First-principles data

GaAlNP (No. 115) was studied in LAK (remark: doubtful: it includes the strain energy of another functional's geometry), where its ΔHf equals -0.61 eV atom⁻¹.
Within AM05, Sc6As2PS3 (No. 12) (remark: doubtful: it includes the strain energy of another functional's geometry) is found to have a Sc2AsS–Sc2PS mixing energy (R-3m endmembers as reference) of 1.668 meV/atom.
Cu2AgVTe4 (P-42m) was studied in SCAN, where its reciprocal of the direction-averaged inverse hole effective mass equals 0.404 m₀.
Within r2SCAN, InSbV2O8 (P2) (on the lattice of BiSbV2O8) is found to have a lowest ω_opt(Γ) (< 0 if imaginary) of -97.79 cm^-1.
AgAl3 (No. 15) was studied in EAM (force field), where its atomic volume equals 16.7 A^3/atom.
Within PET-OMAD-S (machine-learned potential), MgZn4O5 (No. 139) (-0.75% biaxial strain in the (100) plane) is found to have a lattice thermal conductivity at 300 K, averaged over x, y and z of 8.071 W/(m K), a phonon thermal conductivity perpendicular to the c-axis at 300 K of 8.644 W/(m K) and a lattice thermal conductivity (κxx + κyy + κzz)/3 at 300 K with one isotope per element of 8.150 W/(m K).
Within r2SCAN, K3Sc3Se2STe3 (No. 8) (+0.8% uniaxial strain along [100]) is found to have a cell parameter a of 7.177 angstrom, a unit cell dimension b of 12.31 angstrom, a cell parameter along the c axis of 8.164 angstrom, a theoretical density of 3.971 g/cm³, a ⟨dNN⟩ of 2.892 angstrom and a shortest Sc nearest-neighbour distance of 2.653 angstrom.
SbS2 (No. 4) (on the lattice of AsS2) was studied in TASK, where its theoretical bandgap equals 1.57 eV.